First-principles data

HSE06 ΔSCF on r²SCAN+rVV10 geometries predicts that a surface O atom (bonded to H and Si, and to Mg of the adsorbate; level with the adsorbate-free surface's top heavy atom) beside the adsorbed product of the step O-Mg(C5H5)* + NH3 → O-Mg(NH2)* + CpH (earlier: MgCp2 binds at O-H and loses Cp as CpH) on SiO₂(101) (α-cristobalite, single SiOH: 4.9 nm⁻²) (coverage 0.61 per nm²) (remark: its lab check passed, but had no case like this; the product may have lower forms) has an O 1s core-electron binding energy (CEBE) from the adsorbate-free substrate's vacuum level on a scale anchored to one measured line of 539.88 eV and an O 1s CLS relative to the substrate component of 1.92 eV.
HSE gives V_O with added H near the a-Al₂O₃/a-InGa₃Zn₂O₈ interface (2.0 Å into the amorphous Al2O3 from interface 1) (remark: one site in one model; includes a wider rearrangement of the stack; an unsure charge correction; a lower structure may be missing; the passivant doesn't stay bonded at the defect; not checked against measurements) a binding energy (positive if bound) relative to interstitial H 4.1 Å into the amorphous Al₂O₃, Fermi level at the VBM of amorphous InGa₃Zn₂O₈ of 1.12 eV and a binding energy of H relative to interstitial H at 4.1 Å into the amorphous Al₂O₃, positive for bound, EF at the a-InGa₃Zn₂O₈ CBM of 1.12 eV.
HSE predicts that hydrogen adatom on free-standing monolayer hexagonal BN (remark: such values missed their lab check) has an ε(+/0) − Ev of 2.53 eV, a Fermi-level position of the +1/0 charge-state transition, with the vacuum level as zero of -4.04 eV, an ε(0/-) − Ev of 2.98 eV and a Fermi-level position of the 0/-1 charge-state transition, with the vacuum level as zero of -3.59 eV.
r²SCAN with HSE06 band edges gives Ce substituting for Hf in monoclinic hafnium dioxide (remark: such peaks were too low in GaN; not checked against measurements) a PL band maximum ħω_max for radiative capture of a VBM hole in charge state -1 of 2.82 eV.
ωB97M-V/SMD//B3LYP-D4 predicts that the splitting of the germanium–hydrogen bond of GeH(SiH₃)(OH)–H (a cluster mimicking SiGe) by the OH⁻ anion in water (3 further explicit waters, etchant at 1 mol/L, associative path) (remark: this method missed its lab check) has an electronic energy of the reactant complex relative to the isolated reactants of -44.4 kJ/mol, an electronic energy of the first transition structure (Ge–O formation accompanied by H transfer) measured from the reactants at infinite separation of -19.2 kJ/mol, an Eel(INT1, adduct) − Eel(separated reactants) of -39.6 kJ/mol, an INT2 electronic energy relative to infinitely separated reactants (bond broken, new substituent on the central atom) of 25.0 kJ/mol, an electronic energy of the hydrogen-transfer transition state (TS3) referenced to the infinitely separated reactants of 37.6 kJ/mol and an Eel(product complex) − Eel(separated reactants) of -40.1 kJ/mol.
rev-vdW-DF2 predicts that HCl adsorbed on bare RuAl(110) (coverage 1.00 per nm², intact) (remark: at best metastable, as a reacted form is lower in r2SCAN+rVV10) has a min. d(Cl–Ru), adsorbate Cl to surface Ru of 2.57 Å.
transition-state theory on rev-vdW-DF2//r²SCAN+rVV10 predicts that H2 adsorbed on TiN(111) capped with a complete NH layer in place of the next N layer (0.93 nm² cell, gas at 10 Pa) (remark: not checked against measurements) has a log10(equilibrium coverage) of the molecularly adsorbed species at 250 °C, as a fraction of sites and with reactions neglected of -7.8.
CCSD(T)//ωB97X-D3(BJ) predicts that the gas-phase dissociative ionization e⁻ + CHBr2 → CHBr + Br⁺ + 2 e⁻ (remark: not checked against measurements; a ground state's spin is unsure; spin-contaminated) has a 0 K thermochemical threshold energy of 14.62 eV.
transition-state theory on r²SCAN+rVV10 gives the reaction Ta(NMe2)5 → TaC8H24N4* + C2H6N* (Ta(NMe2)5 = pentakis(dimethylamido)tantalum) on bare Mo(110) (1.12 nm² cell, gas at 10 Pa) (remark: this method missed its lab check on sticking probabilities; the adsorbed molecule has a nearly broken bond; the saddle may be that of another motion; with estimated vibrations) a log₁₀ of the Arrhenius prefactor for the surface reaction starting from the adsorbed state, in s⁻¹, at 250 °C of 13.3 and a log10 of the first-order rate constant for reaction of the adsorbed species, in s⁻¹, at 250 °C of 1.7.
r²SCAN predicts that a Zn atom (neighbours O at 1.90, 1.99, 2.01 and 2.06 Å; nearest metal Ga at 2.73 Å; 2.07 Å from the defect) at an O vacancy (charge +2; the missing O was bonded to 1 In and 3 Zn; nearest metals Zn at 2.1 Å, In at 2.2 Å, Zn at 2.7 Å, Zn at 2.8 Å and Ga at 3.3 Å) in low-density a-InGaZnO₄ model with ρ = 5.53 g·cm⁻³ (remark: not checked against measurements; a learned potential made the glass; without the cell's charged background, about 0.2 eV higher per unit of positive charge; with the core hole its sign may differ) has an initial-state Zn 1s core-level binding energy shift relative to the Zn average in the defect-free film of 0.57 eV and a defect-induced initial-state shift in the Zn 1s binding energy of the same atom of 0.78 eV.
rev-vdW-DF2 predicts that V_S–C_S vacancy–substitution complex, coplanar, in isolated monolayer 2H-MoS₂ has a favoured charge state q for EF in the middle of the gap of 0.00 e.
r²SCAN gives H interstitial in amorphous In-Ga-Zn-O (In:Ga:Zn = 5:1:6) (charge -1, as a hydroxyl whose O is bonded to Ga at 2.06 Å, Zn at 2.30 Å, In at 2.35 Å, with the next O 2.49 Å from H) (remark: a learned potential made the glass; this method's wavenumbers just missed their lab check) a harmonic O–H stretch wavenumber of 3669 cm-1, a r(O–H) of 0.970 Å and a net charge on H by Bader partitioning of 0.57 e.